DFT results

compound; functional; distance to the nearest H atom (at its lowest site) [Å]; height above the clean surface's outermost atom (at its lowest site) [Å]; Bader charge (at its lowest site) [e]; magnitude of its Hirshfeld spin moment (at its lowest site) [μB]
a single Si adatom on diamond(111), with one H on each top C atom; r²SCAN+rVV10; 1.96; 1.97; -0.05; 1.74